{"formula": "SbS2F6", "sg": "P-1", "xc": "HSE", "computed band gap [eV]": 3.25}
{"formula": "GaCoGeO5", "sg": "Cc, monoclinic", "xc": "r2SCAN+U", "computed E_g^dir [eV]": 2.45}
{"formula": "In6Tl8Se11", "sg": "Cm, monoclinic", "xc": "HSE06+D3", "V/N [Å3/atom]": 29.4}
{"formula": "FeCoSr4N4", "sg": "C2/m, monoclinic", "xc": "r²SCAN", "remark": "the magnetic order is undecided", "net magnetization [μ_B/atom]": 0.02}
{"formula": "Zr2Co3Al", "sg": "R-3m", "xc": "r²SCAN", "V/N [Å3/atom]": 14.8}
{"formula": "SrPrFe2O5F", "sg": "Imm2", "xc": "r²SCAN", "E_f [eV atom⁻¹]": -2.72}
{"formula": "Zr2SiN4", "sg": "P-6m2, hexagonal", "xc": "r²SCAN", "net magnetization [μ_B/atom]": 0.00}
{"formula": "ZrBi2O5", "sg": "Pnma, orthorhombic", "xc": "r2SCAN+rVV10", "E_f [eV atom⁻¹]": -2.22}